Computed values

Compound & System & Theory & Remark & Trap energy E_T − E_v in In0.5Ga0.5As band-edge reference, vertical transition 0 → -1 [eV] & Reorganisation energy released in charge state -1 after vertical charge transition from 0 [eV] & Trap energy E_T − E_v in In0.5Ga0.5As band-edge reference, vertical transition -1 → 0 [eV] & Reorganisation energy released in charge state 0 after vertical charge transition from -1 [eV] & Configuration coordinate displacement ΔQ for the 0/-1 transition [amu^½ Å] \\
\hline
gallium on the arsenic site near the interface of Al2O3 on cation-terminated In0.5Ga0.5As(001) & 5.0 Å deep in In0.5Ga0.5As, measured from interface 1 (upper cation-terminated (001) face of In0.5Ga0.5As against Al2O3), 2 Ga + 2 In neighbours & DFT-HSE06 & one site in one model; this method missed its lab check & 0.71 & 0.29 & 0.18 & 0.25 & 4.8 \\